{"compound": "In3Li", "space_group": "Pm-3m", "method": "DFT (PBEsol)", "Drude plasma energy (mean over directions) [eV]": 8.840, "resistivity times mean free path, ρλ (mean over directions) [10⁻¹⁶ Ω m²]": 8.457}
{"compound": "orthorhombic Pt2PdSi", "space_group": "Fmmm, No. 69", "method": "DFT (r2SCAN)", "energy of formation [eV/atom]": -0.53}